[DFT-HSE06] H-decorated In vacancy near the interface of amorphous Al₂O₃ on amorphous In₃GaZn₂O₈, in the amorphous In₃GaZn₂O₈, 2.3 Å away from interface 1 (remark: one site in one model; the glass itself may hold the carrier; the passivant doesn't stay bonded at the defect; the defect moves or rebonds away from this site; includes a wider rearrangement of the stack; its depth differs with its charge; this method missed its lab check): +3/+2 CTL referenced to the VBM of amorphous In₃GaZn₂O₈ = 0.31 eV
[DFT-HSE06] C dangling bond with three Si back bonds near the interface of SiO₂ on 4H-SiC{0001} polar faces, 0.8 Å into the 4H-SiC from interface 2, the C face, (000-1), of 4H-SiC against SiO2, total charge -1, reaction: C-H + H in a bond of the channel → bare C + H2 (remark: one path at one site in one model; the bonds that change differ from those named; an end point may not be fully relaxed; the path dips below its end; the reactants have a lower arrangement; this method missed its lab check): reaction energy (negative = exothermic) = -2.20 eV
[DFT-HSE06] epsilon-Ti₂N, at the r2SCAN equilibrium geometry: product of bulk resistivity and electron mean free path for current along a, with constant mean free path = 21.0 ×10⁻¹⁶ Ω m², c-axis ρ₀λ figure of merit in the constant-mean-free-path approximation = 7.29 ×10⁻¹⁶ Ω m², resistivity × mean free path (constant MFP, based on direction-averaged conductivity) = 12.9 ×10⁻¹⁶ Ω m²
[DFT-r2SCAN] the bcc W(110) / 7 Cl atoms per nm² / bcc W(110) junction, listed from the bottom up, close-packed rows parallel (remark: an idealized interface; a lower structure may exist): electrons lost per unit area by the Cl (Bader analysis, negative if gained) = -5.3 e/nm²
[DFT-r2SCAN] near-interface N dangling bond with three Ga back bonds for Si3N4 on polar-oriented GaN, 1.0 Å into the GaN from its (000-1) nitrogen-face interface with Si3N4 (interface 2) (remark: one site in one model; the same calculation in HSE06 failed its lab check on Si and SiC): energy of the 0/-1 transition level relative to the valence-band edge of GaN = 0.92 eV
[DFT-HSE06] Ga dangling bond (backed by three As) with added Cl near the interface of Al2O3 on In0.5Ga0.5As(110), depth 0.8 Å in In₀.₅Ga₀.₅As, interface 2 = lower (110) In₀.₅Ga₀.₅As face meeting Al₂O₃ (remark: one site in one model; the site was built around H, so may be tight; a lower structure may be missing; the passivant also bonds to other atoms; includes a wider rearrangement of the stack; not checked against measurements): defect passivation energy with a reservoir of Cl₂ molecules and a mid-gap Fermi level in In₀.₅Ga₀.₅As (negative for an exothermic reaction) = -2.44 eV, passivation reaction energy (negative if exothermic) from HCl, releasing 1/2 H2 (Fermi level at mid-gap of In0.5Ga0.5As) = -1.46 eV
[LAK on r2SCAN geometries] Si3Ge (P-4m2) with As on 12.5% of the Ge sites (1.5×10²¹ cm⁻³), ordered alloy, periodic array of neutral dopants, at the undoped r2SCAN lattice, no spin-orbit coupling (remark: the same calculation in HSE06 missed its lab check): rigid-band electron optical effective mass of the undoped host at equal carrier density = 0.473 m₀, rigid-band unscreened plasma energy of the pristine host at equal electron density = 2.10 eV
[transition-state theory on optB88-vdW//r2SCAN+rVV10] non-crystalline Si₃N₄ with 4.3 surface NH₂ and 4.3 surface NH per square nanometer, reaction Mo(CO)6 → Mo(CO)5* + CO at a full inhibitor layer of benzotriazole (bound by benzotriazole + NH2* → C6H4N3* + NH3; 3.4 per nm²), at a gas pressure of 10 Pa, in a 1.16 nm² simulation cell (remark: not checked against measurements; a higher saddle may lie on the way; from a constrained structure, not a true saddle; its edge-sharing tetrahedra may be unusually reactive; one patch of a glass that a learned potential made; the constraint may raise the top; the slab has a lower form; with estimated vibrations): log10 of the net rate per site in s⁻¹ at 150 °C, ignoring competing reactions = -32.2, log10 of the net rate per site in s⁻¹ at 250 °C, ignoring competing reactions = -26.1, log10 of the net rate per site in s⁻¹ at 350 °C, ignoring competing reactions = -22.0